Calculated properties

At the hybrid DFT (HSE06) level, the N_i-N_i associate in w-aluminum nitride (charge -1, spin 1/2, about C1 symmetry, nucleus: Al with 5 N at 1.90 to 2.00 Å, 1.91 Å from the atom with the most spin) (remark: the sign means little, as η is near 1) shows a ²⁷Al CQ of -9.73 MHz and a ηQ of 0.94.

At the r²SCAN on HSE06 geometries level, Tc on Al's site in α-Al2O3 in R-3c (charge 0, spin 1, about C1 symmetry, nucleus: Al with 6 O at 1.85 to 1.96 Å, 2.84 Å from the atom with the most spin) shows a ²⁷Al CQ of -1.77 MHz and an integrated spin magnetization in the atom's Voronoi volume of 0.002 electrons.